Computed values

When Mo3Nb7 [C2/m] is calculated with HSE06, the calculated band gap is 0.00 eV. We ran PBEsol on monoclinic Cs2UO2Cl4 (cesium uranyl chloride) [C2/m] (+2.25% biaxial strain in the (001) plane, other dimensions held) and found that its energy relative to the unstrained cell is 2.675 meV/atom and its mean in-plane stress, positive in tension is 0.621 GPa. When rhombohedral Ag3LiNa2C6 [R32] is calculated with PET-OMat-S+D3(BJ) (machine-learned potential), the formation energy is 0.47 eV per atom. We ran PBEsol on monoclinic ordered Ba0.5Sr0.5SnSe2 [P2/m] and found that its shear modulus (Hill average) is 25.24 GPa, its Young's modulus (Hill average) is 64.45 GPa, its Poisson's ratio (Hill average) is 0.277, its longitudinal speed of sound in a polycrystal is 3.881 km/s and its transverse speed of sound in a polycrystal is 2.156 km/s. When monoclinic NiTeBr [C2/m] is calculated with r²SCAN+D3(BJ), the density of states within about 0.2 eV of the Fermi level is 0.787 states/eV per atom. When hexagonal InCu2AgPd2 [P-6m2] (at 4 GPa) is calculated with r2SCAN, the change in volume is -2.666 %. We ran r2SCAN on Ta2NbW5 [Cmmm] and found that its density of states within about 0.4 eV of the Fermi level is 0.528 states/eV per atom and its energy relative to the I4/mmm order is 6.767 meV/atom. When tetragonal Ir4Ta4LaBa3 [I4mm] (on the lattice of Ba3SrTa4Ir4) is calculated with SG4, the density of states within about 0.4 eV of the Fermi level is 0.947 states/eV per atom. When tetragonal GaAlNi3W [P4mm] is calculated with MS-PBEl, the density of states within about 0.2 eV of the Fermi level is 0.614 states/eV per atom. When tetragonal ordered Hf0.5Ti0.5O2 [P-421m] (+1.6% biaxial strain in the (001) plane, other dimensions held) is calculated with PET-MAD-S 1.6 (machine-learned potential), the energy relative to the unstrained cell is 7.924 meV/atom and the mean in-plane stress, positive in tension is 6.618 GPa. When tetragonal Fe12Pt3Co [P4/mmm] is calculated with TM (remark: doubtful: it includes the strain energy of another functional's geometry), the formation energy is -0.07 eV per atom. When tetragonal Sn2SiPTe2 [P-4m2] (on the lattice of Ti2SiPTe2) is calculated with HSEsol, the calculated band gap is 0.00 eV. We ran PBEsol on monoclinic MoV8Nb [C2/m] and found that its lowest optical phonon at the zone centre (negative if imaginary) is 124.9 cm⁻¹. When monoclinic PtZr2HfSe8 [P2/m] is calculated with r²SCAN+D3(BJ), the volume is 24.2 Å³ per atom. When Pb2Mg6Se4Te3S [Fmm2] is calculated with PBEsol, the formation energy is -0.83 eV per atom. When hexagonal Ga3CuSc3Ge2 [P-62m] is calculated with MACE-MPA-0 (machine-learned potential), the formation energy is -0.61 eV per atom. When monoclinic ScYTe4 [C2] is calculated with mBEEF, the density of states within about 0.4 eV of the Fermi level is 0.345 states/eV per atom. We ran MACE-MPA-0 (machine-learned potential) on PtPd2Cu9 [I4/mmm] (I4/mmm order with 56% unlike pairs) and found that its energy relative to the P4/mmm order is -1.810 meV/atom. When tetragonal Li5PO [P4/mmm] is calculated with PBEsol (remark: doubtful), the static dielectric constant is 24.0. When trigonal CrW2Se4Te2 [P3m1] (at 2 GPa) is calculated with evGW0@r²SCAN, the calculated smallest direct gap is 0.804 eV. We ran HSE06 on AlBNP [C2/m] (on the lattice of GaBNP) and found that its calculated band gap is 2.10 eV. We ran PBEsol on monoclinic Au4V [C2/m] (-2.4% biaxial strain in the (001) plane) and found that its longest distance from V to its first shell of neighbours is 2.955 Å and its strain normal to the (001) plane is 3.491 %. We ran PBEsol on monoclinic ordered Hf0.5Zr1.5NiGeSi [Cm] (at 5 GPa) and found that its volume is 15.5 Å³ per atom. We ran HSE06 on monoclinic GeO2 (germanium dioxide) [C2/m] (+1% uniaxial strain along [001], other dimensions held) and found that its mean electron effective mass is 0.49 electron masses.